When monoclinic Al2AsN (space group Cm, No. 8) is calculated with BLYP, the ΔE_mix vs. P63mc AlN and P63mc AlAs is 253.6 meV per atom.